| compound | symmetry | case | method | result |
|---|---|---|---|---|
| Cd6Te5Se | Cm | - | bond-order (force field) | lowest optical phonon at the zone centre (negative if imaginary) 40.19 cm⁻¹ |
| AlNbO4 | Cmmm | -3% uniaxial strain parallel to [100] | DFT-PBEsol | lowest optical phonon at the zone centre (negative if imaginary) -132.8 cm⁻¹ |
| ordered CdSe0.5Te0.5 | I-42d | - | DFT-PBEsol | lowest optical phonon at the zone centre (negative if imaginary) 37.01 cm⁻¹; mean lattice thermal conductivity at 300 K 4.765 W/(m K); lattice thermal conductivity across the c axis at 300 K 4.686 W/(m K); lattice thermal conductivity along the c axis at 300 K 4.923 W/(m K); mean lattice thermal conductivity at 300 K with a single isotope of each element 4.812 W/(m K) |
| Pb3Ge2Sn | Imm2 | - | DFT-r2SCAN | lowest optical phonon at the zone centre (negative if imaginary) 13.93 cm⁻¹ |
| CsRbLiSb | P21/m | - | DFT-PBEsol | lowest optical phonon at the zone centre (negative if imaginary) 38.42 cm⁻¹ |
| MgHgSe2 | P-4m2 | +3.6% biaxial strain in the (001) plane | PET-OMat-S (machine-learned potential) | lowest optical phonon at the zone centre (negative if imaginary) 44.30 cm⁻¹; mean lattice thermal conductivity at 300 K 1.766 W/(m K); lattice thermal conductivity across the c axis at 300 K 2.064 W/(m K); lattice thermal conductivity along the c axis at 300 K 1.168 W/(m K); mean lattice thermal conductivity at 300 K with a single isotope of each element 1.784 W/(m K) |
| Ga3PAsSb | Imm2 | - | DFT-PBEsol | lowest optical phonon at the zone centre (negative if imaginary) 56.72 cm⁻¹ |
| Co3PtGeSi3 | R3 | on the lattice of Co3NiGeSi3 | DFT-PBEsol | lowest optical phonon at the zone centre (negative if imaginary) 145.0 cm⁻¹ |